Crystal, Symmetry, System, Functional, Remark, Result
Cd2HgSeTe2, P3m1, "neutral Te vacancy (site 3 of 4), 36-atom cell, from the pure elements", DFT-HSE06, doubtful: it includes the strain energy of another functional's geometry, ΔEf 1.5 eV
TiTa2Ru4Al, P4/mmm, -, DFT-HSE06, doubtful: it includes the strain energy of another functional's geometry, heat of formation -0.8 eV/atom
YCo2AlC, Cmcm, "substitutional Rh on the Co site (Rh_Co), 1 out of 12", BEEF-vdW, -, DOS within ~0.4 eV of EF 0.610 states/eV per atom
SrCa3Pt, Pm-3m, "Ag substituting for Pt, 12.5% Ag", rev-vdW-DF2, -, DOS within ~0.4 eV of EF 0.655 states/eV per atom